Ta$_3$VC$_4$ [Pm-3m] by DFT-PBEsol -> total magnetic moment per atom 0.0 μB/atom